DFT results

With hybrid DFT (HSE06), we obtain for MgVO2 (R-3m) a computed E_gap of 3.30 eV.

With DFT (PBE), we obtain for HoV2Ru4Ge2 (P4/mmm) a volume per atom of 16.0 Å3/atom.

With hybrid DFT (HSE06), we obtain for monoclinic AgLuTe2 (P21/m, monoclinic) a computed E_gap of 1.64 eV.

Calculations on monoclinic NiCs3SiO5 (P21, monoclinic) with r²SCAN+U (remark: the magnetic order is undecided) yield a net spin moment of 0.10 Bohr magnetons per atom.

With DFT (r2SCAN), we obtain for tetragonal ReMg2Tm2Li (P4/mmm, tetragonal) (remark: 4f levels left out) a computed E_gap of 0.00 eV.

With r²SCAN+rVV10, we obtain for tetragonal Pd2UGe2 (I4/mmm, tetragonal) a net spin moment of 0.00 Bohr magnetons per atom.

Calculations on BeMnO2 (P-4m2) with r²SCAN+U+rVV10 yield a net spin moment of 0.00 Bohr magnetons per atom.

Calculations on orthorhombic Mn3Na2S4 (Ibam, orthorhombic) with r²SCAN+rVV10 yield a volume per atom of 20.8 Å3/atom.

Calculations on rhombohedral Th2FeLaO6 (R-3m, rhombohedral) with r²SCAN+U yield a net spin moment of 0.00 Bohr magnetons per atom.

With hybrid DFT (HSE06), we obtain for orthorhombic PbCsCl3 (Cmcm, orthorhombic) a computed Eg (direct) of 4.18 eV.

Calculations on Cs2K2AuSb (P-6m2) with hybrid DFT (HSE06) yield a computed E_gap of 1.23 eV.

Calculations on triclinic (C2H7N)(C2N2S4) (P1, triclinic) with r²SCAN+D4 yield a ρ of 1.47 g/cc and a decomposition energy ΔEd (compound minus competing phases) of 294 meV/atom.

Calculations on rhombohedral Ag3TeI (R3, rhombohedral) with hybrid DFT (HSE06) yield a computed E_gap of 1.63 eV.

Calculations on tetragonal BiTl2SrBa4 (I4/mcm, tetragonal) with DFT (PBEsol) yield a computed E_gap of 0.00 eV.

Calculations on orthorhombic Sr2Si (Pnma, orthorhombic) with LAK yield a net spin moment of 0.00 Bohr magnetons per atom.

With r²SCAN+rVV10, we obtain for tetragonal AgCs2FrAt4 (I-4m2, tetragonal) a net spin moment of 0.00 Bohr magnetons per atom.

With r²SCAN+U, we obtain for orthorhombic VRhO4 (Cmcm, orthorhombic) (element: Li) a maximum strain on full Li insertion of 2.3 %, a V_avg for Li intercalation of 2.34 V and an interstitial lithium storage capacity of 119 mAh/g.

Calculations on tetragonal LuSr2Si6 (I41/amd, tetragonal) with DFT (r2SCAN) yield a ρ of 4.50 g/cc, a decomposition energy ΔEd (compound minus competing phases) of 72 meV/atom, a cohesive energy of 4.39 eV atom⁻¹ and an electronic DOS g(EF) of 0.22 per eV per atom.

Calculations on monoclinic SnCs3F5 (Pm, monoclinic) with DFT (r2SCAN) yield a ρ of 4.51 g/cc and a cohesive energy of 3.83 eV atom⁻¹.

With DFT (r2SCAN), we obtain for tetragonal KRb2Cs2F5 (P42/m, tetragonal) a net spin moment of 0.00 Bohr magnetons per atom.

Calculations on orthorhombic ZrMn5Si8O24 (C222, orthorhombic) with r²SCAN+U+rVV10 yield a volume per atom of 10.7 Å3/atom.

With DFT (PBE), we obtain for trigonal Ta2SrBa3O9 (P-3m1, trigonal) (spin-restricted) a bulk modulus B of 89 GPa.

Calculations on UCo2BeSi (P4/nmm) with DFT (r2SCAN) yield a volume per atom of 13.6 Å3/atom.

With r²SCAN+rVV10, we obtain for cubic MnRbN2 (Fd-3m, cubic) a net spin moment of 0.00 Bohr magnetons per atom.

With DFT (r2SCAN), we obtain for tetragonal Bi5K3O12 (I4mm, tetragonal) a computed E_gap of 0.00 eV.

Calculations on monoclinic In3YCl6 (P21/c, monoclinic) with G0W0 with the Bethe-Salpeter equation (from r²SCAN) (remark: estimated for the indirect exciton, with the direct one at 4.16 eV) yield a computed Eg^opt (G0W0+BSE) of 3.96 eV.

Calculations on tetragonal SnCrF6 (I4/mmm, tetragonal) with r²SCAN+U yield a net spin moment of 0.50 Bohr magnetons per atom.

Calculations on monoclinic TaLi2SbO6 (P2/c, monoclinic) with DFT (r2SCAN) yield a ΔHf of -2.38 eV atom⁻¹.

With DFT (r2SCAN), we obtain for NaTaWO6 (Ima2) a ρ of 5.77 g/cc, a decomposition energy ΔEd (compound minus competing phases) of 28 meV/atom and a cohesive energy of 6.40 eV atom⁻¹.

With DFT (r2SCAN), we obtain for rhombohedral IrW2Ta6 (R-3, rhombohedral) a bulk modulus B of 246 GPa.

Calculations on the (211) surface of cubic TlZr3 (Pm-3n, cubic) with DFT (r2SCAN) yield an E_vac − EF of 3.71 eV.

Calculations on AgCSO3F3 (R-3) with r²SCAN+D4 yield a ΔHf of -1.34 eV atom⁻¹.